First-principles data

Crystal & Symmetry & Method & Density of electronic states at ε$_{F}$ [per eV per atom] \\
\hline
MgTi$_{3}$Pd$_{12}$ & P4/mmm & r2SCAN meta-GGA & 0.43 \\
IrMoO$_{6}$ & P2$_{1}$/c & r2SCAN meta-GGA & 0.15 \\
Ta$_{4}$Mo$_{3}$Mn & P4/mmm & r2SCAN meta-GGA & 0.55 \\
ZrPdSb & Pnma & r2SCAN meta-GGA & 0.41 \\
Y$_{4}$Rh$_{7}$P$_{6}$ & Im$\bar{3}$m & r2SCAN meta-GGA & 0.40 \\
Eu5Rh2 & C2/c & r2SCAN meta-GGA & 0.87 \\
HfZr2Ga9 & P4/mmm & r2SCAN meta-GGA & 0.37 \\
Y$_{5}$Co$_{2}$Bi & I4/mcm & r2SCAN meta-GGA & 0.51 \\
Ti5NbSn2 & I4/mmm & r2SCAN meta-GGA & 0.75 \\
TaVAl$_{2}$ & P4/mmm & r2SCAN meta-GGA & 0.39 \\
YMg$_{3}$Ag$_{2}$ & P6/mmm & r2SCAN meta-GGA & 0.56 \\
Ag$_{2}$AuSbSe$_{4}$ & I$\bar{4}$ & r²SCAN+rVV10 & 0.024 \\
Pt$_{12}$ZnIn$_{3}$ & P4/mmm & r2SCAN meta-GGA & 0.82 \\
La$_{3}$MnPt$_{8}$ & R3m & r2SCAN meta-GGA & 0.46 \\
Lu$_{2}$Ru$_{3}$Si$_{5}$ & P4/mnc & r2SCAN meta-GGA & 0.22 \\
Zr2Ni2Zn3 & C2/m & r2SCAN meta-GGA & 0.50 \\
TiWCrMn & F$\bar{4}$3m & r2SCAN meta-GGA & 0.57 \\
Zr$_{2}$BS & P6$_{3}$/mmc & r2SCAN meta-GGA & 0.40 \\
TiV$_{5}$ & P$\bar{1}$ & r2SCAN meta-GGA & 1.01 \\
NiPtO$_{4}$ & Cmmm & r²SCAN+U & 0.053 \\
Li$_{9}$Ge$_{4}$ & Cmcm & r2SCAN meta-GGA & 0.19 \\
Ti2Mo & Pnma & r2SCAN meta-GGA & 1.13 \\
Mg$_{2}$Zn$_{3}$Al$_{2}$ & C2/m & r2SCAN meta-GGA & 0.30 \\
Pd$_{13}$Ag$_{3}$ & Amm2 & r2SCAN meta-GGA & 1.21 \\